First-principles data

1. monoclinic Nb2Mo4IrAl (Pm), V_Al[0] defect, 32-atom cell: LDA density of states within about 0.4 eV of the Fermi level 1.019 states/eV per atom
2. Sr2TaO4 (I4/mmm): HSE density of states within about 0.2 eV of the Fermi level 0.301 states/eV per atom
3. monoclinic ordered Hf0.5Ti0.5S0.5Se1.5 (C2/m): r²SCAN+D3(BJ)-ATM (remark: doubtful: it includes the strain energy of another functional's geometry) formation energy -1.5 eV/atom
4. orthorhombic Pd2PtAgO6 (Cmmm): MACE-MPA-0 (machine-learned potential) bulk modulus 154 GPa
5. Mg4Au3Ga (P4/mmm), neutral Au-on-Ga antisite, 32-atom cell, from the pure elements: GGA-PBEsol (remark: doubtful) formation energy -1.1 eV
6. Ca2TeCl2 (P-3m1): GGA-PBEsol mean electron effective mass 0.52 m_e
7. EuIn4, (110) film, about 9 Å thick, with Mg for the outermost In: HISS calculated band gap 0.0 eV
8. triclinic SnAu2F8 (P-1), free-standing 2D crystal, 1 layer: SevenNet-l3i5+D3(BJ) (machine-learned potential) formation energy -1.5 eV/atom
9. K2Sb2SeTe3 (P1), neutral Se-on-Sb antisite (site 1 of 2), 32-atom cell, from the pure elements: HSE (remark: doubtful: it includes the strain energy of another functional's geometry) formation energy 1.4 eV
10. TiSnPt2S8 (P3m1), neutral Sn interstitial, 36-atom cell: LDA (remark: doubtful: the moment doesn't fit the electron count, so bands are partly filled on this k-mesh) calculated gap between filled and empty levels 0.000 eV
11. orthorhombic CaBi2O4 (Fdd2): HISS+SOC calculated band gap 1.8 eV
12. trigonal Co2AuCuSn4 (10-10) surface (P-3m1), 3.5 Å film: SevenNet-0 (machine-learned potential) surface energy 0.9 J/m2